Computed values

DFT-r2SCAN gives Gd$_{2}$Mn$_{3}$Cu$_{9}$P$_{7}$ (space group P$\bar{6}$, hexagonal) an energy of formation of -0.6 eV/atom. OFR2 predicts that Fe5GaAl2 (space group I4/mmm) has an energy of formation of -0.1 eV/atom.